Calculated properties

With self-consistent HSE06 on r2SCAN+rVV10 geometries, we obtain for (0001)-oriented wurtzite Al0.67Sc0.33N between shorted (111)-oriented palladium electrodes (film: 8 cation layers, single domain, alloy ordering: zigzag minority-cation chains, electrodes: FCC Pd strained to film, interfaces: abrupt) (remark: not checked against measurements; a hybrid is unreliable in the metal) an out-of-plane electric field E_film (negative if opposed to the polarization P) of -1.6 MV/cm.

With RPBE on r2SCAN+rVV10 geometries, we obtain for a shorted MIM capacitor with W(110) electrodes and a tetragonal (P42/nmc) Hf0.5Zr0.5O2(100) dielectric (8 cation planes thick, ordered alloy, clamped to the polar phase's lattice, pseudocubic indices, fourfold axis in the plane along the polar phase's long axis, bcc W strained to fit the film, abrupt single-domain model) (remark: not checked against measurements) a magnitude of the out-of-plane electric field in the film of 0.1 MV/cm.

Calculations on a shorted capacitor of polar (Pca21) Hf0.5Zr0.5O2 (111) between Au(111) electrodes (6 cation planes thick, ordered alloy, fcc Au strained to fit the film, abrupt single-domain model, polarization counted from cubic fluorite) with TASK on r2SCAN+rVV10 geometries (remark: not checked against measurements; the electrode is strained by up to 7.2%; an electrode reconstructed) yield an out-of-plane electric field E_film (negative if opposed to the polarization P) of -3.0 MV/cm.

With PBEsol on r2SCAN+rVV10 geometries, we obtain for a shorted capacitor of wurtzite Al0.67Sc0.33N (0001) between Pt(111) electrodes (8 cation planes thick, ordered alloy with zigzag chains of the rarer cation, fcc Pt strained to fit the film, abrupt single-domain model, with 1/3 N added for each outermost cation at its top interface, polarized toward the top interface) (remark: not checked against measurements) an out-of-plane electric field E_film (negative if opposed to the polarization P) of 2.0 MV/cm.

Calculations on a shorted capacitor of polar (Pca21) Hf0.5Zr0.5O2 (001) between Rh(110) electrodes (8 cation planes thick, ordered alloy, fcc Rh strained to fit the film, abrupt single-domain model, polarization counted from cubic fluorite) with r2SCAN+rVV10 (remark: not checked against measurements) yield an out-of-plane electric field E_film (negative if opposed to the polarization P) of 0.6 MV/cm.

Calculations on a short-circuited Ti(0001)/ZrO2(001)/Ti(0001) capacitor with a polar Pca2_1 film (thickness 8 cation layers, hcp-Ti strained to the film's in-plane lattice, single domain, abrupt interfaces, cubic fluorite as the polarization reference) with TASK on r2SCAN+rVV10 geometries (remark: not checked against measurements; the film became distorted at an interface) yield an out-of-plane electric field E_film (negative if opposed to the polarization P) of -0.8 MV/cm.

With RPBE on r2SCAN+rVV10 geometries, we obtain for a BaTiO3(001) thin-film capacitor (polar tetragonal P4mm phase) with Rh-terminated RhAl(001) electrodes at zero bias (short circuit) (17 cation layers, BaO-terminated, CsCl-type RhAl strained to match the film, abrupt interfaces, single domain) (remark: not checked against measurements; the electrode is strained by up to 5.7%) an out-of-plane electric field E_film (negative if opposed to the polarization P) of 0.2 MV/cm.

Calculations on (0001)-oriented wurtzite GaN between short-circuited oxygen-terminated RuO2(101) electrodes (rutile RuO2 strained onto a monodomain film 8 cation planes thick) with LDA on r2SCAN+rVV10 geometries (remark: not checked against measurements; the electrode is strained by up to 5.2%; an electrode reconstructed; an interface reacted) yield an out-of-plane electric field E_film (negative if opposed to the polarization P) of -4.0 MV/cm.

Calculations on a short-circuited Al(111)/Hf0.5Zr0.5O2(001)/Al(111) capacitor with a polar Pca2_1 film (8 cation layers, ordered cation arrangement, fcc aluminum pseudomorphic to the film, single ferroelectric domain, abrupt junctions, P relative to centrosymmetric cubic fluorite) with self-consistent HSE06 on r2SCAN+rVV10 geometries (remark: not checked against measurements; the electrode is strained by up to 6.9%; a hybrid is unreliable in the metal) yield an out-of-plane electric field E_film (negative if opposed to the polarization P) of 0.1 MV/cm.

With PBEsol on r2SCAN+rVV10 geometries, we obtain for (0001)-oriented wurtzite Al0.67Sc0.33N between short-circuited aluminum-terminated RhAl(001) electrodes (thickness 8 cation layers, zigzag-chain ordering of the minority cation, RhAl in the CsCl structure strained to the film's in-plane lattice, single domain, abrupt interfaces) (remark: not checked against measurements; the electrode is strained by up to 5.3%; a band edge may be pinned at the Fermi level) an out-of-plane electric field E_film (negative if opposed to the polarization P) of 5.7 MV/cm.

With PBEsol in Quantum ESPRESSO on r2SCAN+rVV10 geometries, we obtain for a short-circuited ZrB2(0001)/AlN(0001)/ZrB2(0001) capacitor with a wurtzite film and Zr-terminated electrodes (8 cation layers, AlB2-type ZrB2 pseudomorphic to the film, single ferroelectric domain, abrupt junctions) (remark: not checked against measurements) an out-of-plane electric field E_film (negative if opposed to the polarization P) of 11.8 MV/cm.

With RPBE on r2SCAN+rVV10 geometries, we obtain for ferroelectric orthorhombic (Pca2_1) HfO2(001) sandwiched between short-circuited Si-terminated WSi2(001) electrodes (8 cation planes thick, tetragonal WSi2 strained to fit the film, abrupt single-domain model, polarization counted from cubic fluorite) (remark: not checked against measurements) an out-of-plane electric field E_film (negative if opposed to the polarization P) of 3.7 MV/cm.